First-principles data

Calculations on Mg2Zn3CdS2Se4 (space group No. 1) ((100) biaxial strain, ε = -1.5%) with HSE06 yield a longest Mg bond length in the first coordination shell of 2.576 angstrom and a lattice strain Δd/d_0 of the (100) planes of 1.111 %.
Calculations on Mg2ZnCdPt2O8 (space group Imm2) with r²SCAN yield a longest Mg bond length in the first coordination shell of 2.138 angstrom.
With r²SCAN, we obtain for MgSiO3 post-perovskite (space group No. 63) (+1% uniaxial strain parallel to [010]) a longest Mg bond length in the first coordination shell of 2.284 angstrom and a strain averaged over the two transverse directions of -0.116 %.
With r²SCAN, we obtain for MgGeP2O8 (space group No. 12) (-1% uniaxial strain parallel to [001]) a longest Mg bond length in the first coordination shell of 2.198 angstrom and a strain averaged over the two transverse directions of 0.106 %.
With HSE06, we obtain for MgBe2SeS2 (space group No. 9) (-2.4% uniaxial strain parallel to [001]) a longest Mg bond length in the first coordination shell of 2.529 angstrom and a strain averaged over the two transverse directions of 0.615 %.
With PBEsol, we obtain for Mg2ScPd2 (space group No. 12) (+1.6% uniaxial strain parallel to [001]) a longest Mg bond length in the first coordination shell of 3.450 angstrom and a strain averaged over the two transverse directions of -0.802 %.
With r²SCAN, we obtain for Mg6Ga3Si2Ge (space group No. 5) ((001) biaxial strain, ε = -0.8%) a longest Mg bond length in the first coordination shell of 2.936 angstrom and a lattice strain Δd/d_0 of the (001) planes of 0.470 %.
Calculations on MgHfSiO5 (space group Cc) (at 12 GPa) with r²SCAN yield a longest Mg bond length in the first coordination shell of 2.074 angstrom and a relative volume variation of -8.623 %.
With r²SCAN, we obtain for ordered Mg0.25Cd0.5Zn0.25Se (space group No. 6) (under an applied pressure of 2 GPa) a longest Mg bond length in the first coordination shell of 2.587 angstrom and a relative volume variation of -3.427 %.
With r²SCAN, we obtain for CaMg5Se6 (space group No. 12) (under an applied pressure of 2 GPa) a longest Mg bond length in the first coordination shell of 2.770 angstrom and a relative volume variation of -2.944 %.
With PBEsol, we obtain for Mg4Cd2TeSe5 (space group No. 1) (+1% uniaxial strain parallel to [001]) a longest Mg bond length in the first coordination shell of 2.761 angstrom and a strain averaged over the two transverse directions of -0.354 %.
With r²SCAN, we obtain for Ca4MgTe5 (space group No. 71) ((001) biaxial strain, ε = +2%) a longest Mg bond length in the first coordination shell of 3.228 angstrom and a lattice strain Δd/d_0 of the (001) planes of -1.181 %.
Calculations on MgCd2ZnSO3 (space group No. 6) (-0.8% uniaxial strain parallel to [010]) with HSE06 yield a longest Mg bond length in the first coordination shell of 2.070 angstrom and a strain averaged over the two transverse directions of 0.269 %.
With r²SCAN, we obtain for Mg2ZnO3 (space group No. 71) a longest Mg bond length in the first coordination shell of 2.111 angstrom.
With r²SCAN, we obtain for BeMg3Te4 (space group No. 8) (-1.5% uniaxial strain parallel to [010]) a longest Mg bond length in the first coordination shell of 2.853 angstrom and a strain averaged over the two transverse directions of 0.407 %.
Calculations on MgCd2S3 (space group No. 71) with r²SCAN yield a longest Mg bond length in the first coordination shell of 2.692 angstrom.